Computed values

Crystal, Space group, Case, Theory, Result
BiSeBr, -, "neutral missing Bi atom (V(Bi)) in a sheet, supercell of 36 atoms", HSE12s, calculated largest eigenvalue gap in the neighborhood of the Fermi level 1.263 eV; calculated HOMO-LUMO gap 0.879 eV; net spin magnetization integrated over the cell 3 Bohr magnetons; largest atomic spin magnetic moment 0.544 Bohr magnetons
PbMgBr4, P2/m, "Sn atom occupying a Pb lattice site (Sn(Pb)), 1-in-4 replacement", HSE06+D3(BJ), calculated largest eigenvalue gap in the neighborhood of the Fermi level 3.442 eV; calculated HOMO-LUMO gap 3.442 eV
ZnCd2SSe2, P3m1, -, HSE06 hybrid DFT, calculated largest eigenvalue gap in the neighborhood of the Fermi level 1.608 eV; calculated HOMO-LUMO gap 1.608 eV
Zr2HfS6, R-3, -, optPBE-vdW, calculated largest eigenvalue gap in the neighborhood of the Fermi level 0.950 eV; calculated HOMO-LUMO gap 0.950 eV